First-principles data

compound, space group, case, method, remark, result
BaCaTi2O6, Fm-3m, -0.75% biaxial strain in the (111) plane, r2SCAN meta-GGA, doubtful: the result may have an error that comes from the set-up or the analysis, conduction-band effective mass 0.61 m₀
chalcopyrite As2MgSi, -, -, r2SCAN meta-GGA, -, bulk modulus 66 GPa
S2SeSn4Te, "Pm, #6", -, optB86b-vdW, -, hole conductivity effective mass (directional harmonic mean) 0.557 m₀
Cs2S3, "Cmc21, #36", on the lattice of Cs2Se3, DFT (PBE), -, calculated bandgap 1.4 eV
S3SeW2, "Cm, #8", -1% uniaxial strain along [010], MACE-MPA-0+D3(BJ) (machine-learned potential), -, V/N 18 A^3/atom
NbO4Ta, "Cmmm, #65", -, SevenNet-l3i5 (machine-learned potential), -, bulk modulus 221 GPa
BiO4V, "Cmmm, #65", -, SevenNet-l3i5 (machine-learned potential), -, lowest zone-center optical phonon frequency (negative if imaginary) 79.31 cm-1
NNaO3, "R3m, #160", -, HSE06@PBE, -, calculated min. direct gap 4.677 eV